Calculated properties

crystal	system	method	remark	result
formation of CH$_{3}$* and SiH* from SiHCH$_{3}$* on (021)-oriented C49-TiSi$_{2}$ with silicon termination (axis convention a < c < b)	-	optB88-vdW//rev-vdW-DF2	not checked against measurements	reaction energy with each species adsorbed separately -0.36 eV
Al impurity at the bcc-Mo Σ13(510)[001] STGB	Γ = 1/0.76 atoms/nm²	GGA-PBEsol	the same calculation in r2SCAN missed its lab check	energy change on moving the solute from a substitutional site in bulk Mo to the most stable segregation site -0.25 eV